| Crystal | Space group | Case | Functional | Remark | Result |
|---|---|---|---|---|---|
| Ga4BAs5 | R3m | - | r²SCAN+rVV10 | - | enthalpy of formation -0.25 eV per atom |
| rhombohedral In₇As₂Sb₅ | #160 | under uniaxial strain of -1.5% in the [11-20] direction | PET-MAD-S 1.6 (machine-learned potential) | - | cell volume per atom 32.8 Å³ per atom |
| hexagonal Hf₂S | #194 | - | AM05 | - | computed bandgap 0.00 eV |
| trigonal HgZn₇S₆Te₂ | #156 | (0001) in-plane biaxial strain of +3% | DFT (r2SCAN) | doubtful | lattice contribution to the c-axis thermal conductivity at 300 K 1.553 W/(m·K) |